DFT results

t-zirconia, neutral interstitial Li atom (Li$_\text{i}$), calculated in a cell of 48 atoms by DFT (PBEsol) -> maximum displacement of a host atom from its unrelaxed position 0.169 angstrom
tetragonal tungsten trioxide (P4/ncc), neutral vacant O site (Va$_\text{O}$) (next to 1 W), calculated in a cell of 32 atoms by r2SCAN meta-GGA -> maximum displacement of a host atom from its unrelaxed position 0.582 angstrom
CHfNZr (R3m), neutral N self-interstitial (N$_\text{i}$), calculated in a cell of 28 atoms by DFT (PBE) -> maximum displacement of a host atom from its unrelaxed position 0.166 angstrom
In2GaAlO6 (P-6m2), neutral O vacancy (next to 1 Al), 30-atom cell by DFT (PBEsol) -> maximum displacement of a host atom from its unrelaxed position 0.167 angstrom
HfN (hafnium nitride) (I4/mmm), neutral interstitial H atom (H$_\text{i}$), -1% biaxial strain in the (001) plane, 32-atom supercell by DFT (PBEsol) -> maximum displacement of a host atom from its unrelaxed position 0.124 angstrom
hexagonal lanthanum oxide (P$\bar{3}$m1), neutral interstitial Cu atom (Cu$_\text{i}$), +2% biaxial strain in the (0001) plane, 30-atom supercell by DFT (PBE) -> maximum displacement of a host atom from its unrelaxed position 0.314 angstrom
tetragonal palladium oxide, neutral Pd self-interstitial (Pd$_\text{i}$), calculated in a cell of 32 atoms by DFT (PBE) -> maximum displacement of a host atom from its unrelaxed position 1.179 angstrom
Al$_{2}$Cu (P$\bar{3}$m1), neutral interstitial C atom (C$_\text{i}$), calculated in a cell of 27 atoms by r2SCAN meta-GGA -> maximum displacement of a host atom from its unrelaxed position 0.109 angstrom
BGaNSb (R3m), neutral interstitial H atom (H$_\text{i}$), calculated in a cell of 28 atoms by rev-vdW-DF2 -> maximum displacement of a host atom from its unrelaxed position 0.570 angstrom
2H-SSeW, neutral W self-interstitial (W$_\text{i}$), calculated in a cell of 24 atoms by r²SCAN+rVV10 (remark: doubtful: the cells may differ in a second way, such as a distortion that only some of them made, so their differences needn't come from the stated change) -> maximum displacement of a host atom from its unrelaxed position 1.011 angstrom
SSe$_{3}$TaW (P3m1), neutral S self-interstitial (S$_\text{i}$), calculated in a cell of 24 atoms by rVV10 -> maximum displacement of a host atom from its unrelaxed position 1.802 angstrom
wurtzite aluminum nitride (P6$_{3}$mc), neutral N self-interstitial (N$_\text{i}$), calculated in a cell of 36 atoms by DFT (PBEsol) -> maximum displacement of a host atom from its unrelaxed position 0.618 angstrom
LaMnSi2 (Cmcm), neutral Mn interstitial, 32-atom cell by DFT (PBEsol) -> maximum displacement of a host atom from its unrelaxed position 0.254 angstrom
C$_{7}$Ge (P$\bar{4}$3m), neutral interstitial Li atom (Li$_\text{i}$), calculated in a cell of 32 atoms by DFT-LDA -> maximum displacement of a host atom from its unrelaxed position 0.116 angstrom
Ge (germanium) (P$\bar{3}$m1), neutral interstitial H atom (H$_\text{i}$), -2% biaxial strain in the (0001) plane, 36-atom supercell by DFT (PBE) -> maximum displacement of a host atom from its unrelaxed position 0.478 angstrom
TiNbCN (R3m), neutral N interstitial, 28-atom cell by DFT (PBEsol) -> maximum displacement of a host atom from its unrelaxed position 0.212 angstrom
rock-salt ZnO (Fm-3m), neutral H interstitial, 32-atom cell by PBE+D3(BJ) -> maximum displacement of a host atom from its unrelaxed position 0.266 angstrom
Al$_{6}$PdZn (Pmmm), neutral interstitial O atom (O$_\text{i}$), calculated in a cell of 32 atoms by DFT (PBEsol) -> maximum displacement of a host atom from its unrelaxed position 0.140 angstrom
CGeSi$_{2}$ (R3m), neutral interstitial F atom (F$_\text{i}$), calculated in a cell of 28 atoms by DFT-LDA -> maximum displacement of a host atom from its unrelaxed position 1.317 angstrom
PaN (Fm-3m), neutral H interstitial, 32-atom cell by r2SCAN meta-GGA -> maximum displacement of a host atom from its unrelaxed position 0.100 angstrom
beta-lithium nitride (P6$_{3}$/mmc), neutral interstitial H atom (H$_\text{i}$), calculated in a cell of 24 atoms by DFT (PBEsol) -> maximum displacement of a host atom from its unrelaxed position 0.090 angstrom
Mg$_{5}$O$_{6}$Zn (Cm), neutral interstitial Li atom (Li$_\text{i}$), calculated in a cell of 36 atoms by DFT (PBEsol) -> maximum displacement of a host atom from its unrelaxed position 0.189 angstrom
WO$_{2}$ (tungsten dioxide) (P6$_{3}$/mmc), neutral O self-interstitial (O$_\text{i}$), calculated in a cell of 24 atoms by rev-vdW-DF2 -> maximum displacement of a host atom from its unrelaxed position 0.860 angstrom
O$_{7}$ScSi$_{2}$Y (C2), neutral interstitial Li atom (Li$_\text{i}$), calculated in a cell of 33 atoms by r2SCAN meta-GGA -> maximum displacement of a host atom from its unrelaxed position 0.355 angstrom
AlGa$_{4}$InN$_{6}$ (Cm), neutral interstitial O atom (O$_\text{i}$), calculated in a cell of 36 atoms by DFT (PBEsol) -> maximum displacement of a host atom from its unrelaxed position 0.694 angstrom
Hf (Fm-3m), neutral H interstitial, 27-atom cell by DFT (PBEsol) -> maximum displacement of a host atom from its unrelaxed position 0.028 angstrom
ClHPb (P6$_{3}$/mmc), neutral interstitial F atom (F$_\text{i}$), calculated in a cell of 24 atoms by DFT (PBEsol) -> maximum displacement of a host atom from its unrelaxed position 1.544 angstrom
TaSi4C5 (P3m1), neutral Si interstitial, 40-atom cell by DFT (PBE) -> maximum displacement of a host atom from its unrelaxed position 0.303 angstrom
C$_{2}$SiTi (P6$_{3}$mc), neutral C self-interstitial (C$_\text{i}$), calculated in a cell of 32 atoms by DFT (PBE) -> maximum displacement of a host atom from its unrelaxed position 0.513 angstrom
MoSe$_{4}$W (P$\bar{6}$m2), neutral interstitial Cu atom (Cu$_\text{i}$), +3% biaxial strain in the (0001) plane, 24-atom supercell by PBE+D3(BJ) -> maximum displacement of a host atom from its unrelaxed position 0.204 angstrom
CaF2-type nickel disilicide, neutral Si self-interstitial (Si$_\text{i}$), calculated in a cell of 24 atoms by DFT-LDA -> maximum displacement of a host atom from its unrelaxed position 0.324 angstrom
LaRu4P12 (Im-3), neutral Ru interstitial, 34-atom cell by r2SCAN meta-GGA -> maximum displacement of a host atom from its unrelaxed position 0.434 angstrom